| Crystal | Space group | Theory | Result |
|---|---|---|---|
| Cr₂Pd₉Cu | P4/mmm | r²SCAN | plasma frequency 3.58 eV; rms Fermi velocity 2.32 ×10⁵ m/s; resistivity times mean free path 10.6 ×10⁻¹⁶ Ω m²; lowest plasma frequency 3.08 eV; highest plasma frequency 3.81 eV; resistivity times mean free path along best axis 9.46 ×10⁻¹⁶ Ω m² |
| RbReCl₆ | R3̄ | r²SCAN+rVV10 | plasma frequency 0.87 eV; rms Fermi velocity 1.41 ×10⁵ m/s; resistivity times mean free path 97.4 ×10⁻¹⁶ Ω m²; lowest plasma frequency 0.67 eV; highest plasma frequency 0.95 eV; resistivity times mean free path along best axis 81.8 ×10⁻¹⁶ Ω m² |
| NiCrTe₄ | C2/m | r²SCAN+rVV10 | plasma frequency 3.06 eV; rms Fermi velocity 4.90 ×10⁵ m/s; resistivity times mean free path 28.4 ×10⁻¹⁶ Ω m²; lowest plasma frequency 2.35 eV; highest plasma frequency 3.75 eV; resistivity times mean free path along best axis 19.4 ×10⁻¹⁶ Ω m² |
| RhPdZn₂ | Fm3̄m | r²SCAN | plasma frequency 5.63 eV; rms Fermi velocity 8.30 ×10⁵ m/s; resistivity times mean free path 14.8 ×10⁻¹⁶ Ω m² |
| MoRu₃ | Pmmn | r²SCAN | plasma frequency 4.12 eV; rms Fermi velocity 3.31 ×10⁵ m/s; resistivity times mean free path 10.5 ×10⁻¹⁶ Ω m²; lowest plasma frequency 3.75 eV; highest plasma frequency 4.37 eV; resistivity times mean free path along best axis 9.64 ×10⁻¹⁶ Ω m² |
| HfZrTiPd₄As₄ | Pm | r²SCAN | plasma frequency 0.77 eV; rms Fermi velocity 2.07 ×10⁵ m/s; resistivity times mean free path 187 ×10⁻¹⁶ Ω m²; lowest plasma frequency 0.52 eV; highest plasma frequency 0.93 eV; resistivity times mean free path along best axis 114 ×10⁻¹⁶ Ω m² |
| VCr₃Mn₂ | Cm | r²SCAN | plasma frequency 2.94 eV; rms Fermi velocity 2.40 ×10⁵ m/s; resistivity times mean free path 14.9 ×10⁻¹⁶ Ω m²; lowest plasma frequency 2.53 eV; highest plasma frequency 3.39 eV; resistivity times mean free path along best axis 12.3 ×10⁻¹⁶ Ω m² |
| Fe2Co4Ge2C | I4/mmm | r²SCAN | plasma frequency 1.51 eV; rms Fermi velocity 2.07 ×10⁵ m/s; resistivity times mean free path 47.7 ×10⁻¹⁶ Ω m²; lowest plasma frequency 1.24 eV; highest plasma frequency 1.62 eV; resistivity times mean free path along best axis 41.8 ×10⁻¹⁶ Ω m² |
| Sc₄Pd₃Au | R3̄m | r²SCAN | plasma frequency 5.63 eV; rms Fermi velocity 6.09 ×10⁵ m/s; resistivity times mean free path 9.82 ×10⁻¹⁶ Ω m²; lowest plasma frequency 5.46 eV; highest plasma frequency 5.71 eV; resistivity times mean free path along best axis 9.60 ×10⁻¹⁶ Ω m² |
| BaIr₄Ge₆ | I4̄2m | r²SCAN | plasma frequency 2.83 eV; rms Fermi velocity 5.49 ×10⁵ m/s; resistivity times mean free path 36.4 ×10⁻¹⁶ Ω m²; lowest plasma frequency 0.98 eV; highest plasma frequency 3.39 eV; resistivity times mean free path along best axis 25.6 ×10⁻¹⁶ Ω m² |
| Ru₂GeAs | Pmc2₁ | r²SCAN | plasma frequency 2.62 eV; rms Fermi velocity 3.31 ×10⁵ m/s; resistivity times mean free path 24.5 ×10⁻¹⁶ Ω m²; lowest plasma frequency 1.90 eV; highest plasma frequency 3.51 eV; resistivity times mean free path along best axis 14.1 ×10⁻¹⁶ Ω m² |
| Sn₃SbSe₆ | P2₁/m | r²SCAN+rVV10 | plasma frequency 1.67 eV; rms Fermi velocity 3.26 ×10⁵ m/s; resistivity times mean free path 60.7 ×10⁻¹⁶ Ω m²; lowest plasma frequency 0.99 eV; highest plasma frequency 2.18 eV; resistivity times mean free path along best axis 37.2 ×10⁻¹⁶ Ω m² |
| Y3TiPd12 | P4/mmm | r²SCAN | plasma frequency 3.64 eV; rms Fermi velocity 5.26 ×10⁵ m/s; resistivity times mean free path 21.8 ×10⁻¹⁶ Ω m²; lowest plasma frequency 3.52 eV; highest plasma frequency 3.69 eV; resistivity times mean free path along best axis 20.6 ×10⁻¹⁶ Ω m² |
| MgPd₄Sb₂ | P4/mmm | r²SCAN | plasma frequency 6.38 eV; rms Fermi velocity 7.92 ×10⁵ m/s; resistivity times mean free path 9.75 ×10⁻¹⁶ Ω m²; lowest plasma frequency 6.26 eV; highest plasma frequency 6.44 eV; resistivity times mean free path along best axis 9.57 ×10⁻¹⁶ Ω m² |
| Ca2Au4Zn3Al | P-4m2 | r²SCAN | plasma frequency 5.05 eV; rms Fermi velocity 6.79 ×10⁵ m/s; resistivity times mean free path 13.9 ×10⁻¹⁶ Ω m²; lowest plasma frequency 3.91 eV; highest plasma frequency 5.53 eV; resistivity times mean free path along best axis 11.4 ×10⁻¹⁶ Ω m² |
| VGaAl | I4/mmm | r²SCAN | plasma frequency 4.22 eV; rms Fermi velocity 5.39 ×10⁵ m/s; resistivity times mean free path 15.4 ×10⁻¹⁶ Ω m²; lowest plasma frequency 2.09 eV; highest plasma frequency 4.95 eV; resistivity times mean free path along best axis 11.1 ×10⁻¹⁶ Ω m² |